Computed values

Task: estimate the DFT-r2SCAN result for L10 PdAu in P4/mmm, #123.
Answer: shear elastic modulus 43 GPa and Young's modulus E 119 GPa

Q: What does DFT-r2SCAN give for Ce₂HfO₅ in C2/c, #15?
A: The shear elastic modulus is 68 GPa and the Young's modulus E is 178 GPa.

Task: estimate the DFT-r2SCAN result for Ni₄CuZnSi₇ in Imma, #74.
Answer: shear elastic modulus 52 GPa and Young's modulus E 140 GPa

Q: What does DFT-r2SCAN give for BeGa2Al2O7 in P21?
A: The shear elastic modulus is 128 GPa and the Young's modulus E is 323 GPa.

Task: estimate the DFT-r2SCAN result for LiBaPd in Pnma.
Answer: shear elastic modulus 13 GPa and Young's modulus E 35 GPa

Q: What does DFT-r2SCAN give for CsLiB₂C₁₄ in Pmma, #51?
A: The shear elastic modulus is 74 GPa and the Young's modulus E is 184 GPa.

Task: estimate the r2SCAN+rVV10 result for Ca3GeO5 in P4/ncc.
Answer: shear elastic modulus 34 GPa and Young's modulus E 79 GPa

Q: What does DFT-r2SCAN give for CuInZrS₃ in Pnma, #62?
A: The shear elastic modulus is 22 GPa and the Young's modulus E is 55 GPa.